* 4H-carborundum, chlorine substitutional on carbon paired with a vanadium substitutional on silicon, 4H polytype, charge -1, spin 3/2, on the hexagonal site of C and the hexagonal site of Si, about Cs symmetry: DD-PBE0 on HSE06 geometries combined contribution of all carbon atoms to the net spin magnetisation 0.21 electrons, combined contribution of all chlorine atoms to the net spin magnetisation 0.10 electrons, combined contribution of all silicon atoms to the net spin magnetisation 0.40 electrons, combined contribution of all vanadium atoms to the net spin magnetisation 2.29 electrons